[r2SCAN+rVV10] Ca2TeSe(010) surface (Pmmn): E_surf = 0.48 J/m2
[r2SCAN+D4] Li2BiAsS4 (P21), (011) surface: E_surf = 0.40 J/m2